Simulation summary

Task: estimate the r2SCAN result for a neutral Te vacancy in Mg2CdTe3 (space group Cc) (Te-rich).
Answer: formation enthalpy 3.22 eV

Task: estimate the HSE06's gap, shifted by Allen-Heine-Cardona theory (r2SCAN) and a learned potential's expansion (of a structure that only it relaxed) result for In2Ge2O7 (space group Fd-3m).
Answer: band gap at room temperature using r2SCAN phonons 2.40 eV